First-principles data

When VPd4Ag (Pmmm) is calculated with r2SCAN, the V 3d PDOS at EF (states/eV/V atom) is 1.51, the Pd 4d PDOS at EF (states/eV/Pd atom) is 0.36 and the Ag 4d PDOS at EF (states/eV/Ag atom) is 0.089.
We ran r2SCAN with spin–orbit coupling on Rb4CdSb2 (R-3m) and found that its hole-band spin splitting is 0.00 meV, its k-linear spin-splitting coefficient of the valence band is 0.00 eV Å, its conduction-band spin splitting is 0.00 meV and its spin-splitting strength α in the conduction band is 0.00 eV Å.